DFT results

| Crystal | Space group | Functional | Lowest ω_opt(Γ) (< 0 if imaginary) [cm⁻¹] |
|---|---|---|---|
| PdAuSn8 | #21 | PET-OMat-S (machine-learned potential) | 33.64 |
| In6P5As | #146 | GFN1-xTB (tight binding) | 40.95 |
| LaMn3Si2 | #191 | SevenNet-l3i5 (machine-learned potential) | 65.18 |
| WZ InP | - | SevenNet-0 (machine-learned potential) | 70.01 |